According to MS1, orthorhombic Pt2TeSe3 [Pmc21] (remark: doubtful: it includes the strain energy of another functional's geometry) has a PtTe2–PtSe2 mixing energy (Pnma endmembers as reference) of -8.075 meV per atom.